First-principles data

Compound; Space group; System; Functional; Remark; Theoretical widest band gap in the vicinity of the Fermi level [eV]; Theoretical E_LUMO − E_HOMO [eV]
triclinic Mo4S2Se3Te3; P1; -; HSE06+D3(BJ); -; 1.172; 1.172
trigonal Mo4S7Te; P3m1; neutral Mo monovacancy (VMo) (site 3 of 4), 36-atom simulation cell; SOGGA11; -; 0.468; 0.468
rhombohedral ScInMn2O6; R3; Ge incorporated on the In sublattice (GeIn), 1 in every 4 substituted; GAM; -; 0.306; 0.000
rhombohedral Cd2Zn5S7; R3m; neutral H interstitial (H(i)), 42-atom simulation cell; r²SCAN; doubtful: the moment doesn't fit the electron count, so bands are partly filled on this k-mesh; 1.636; 0.000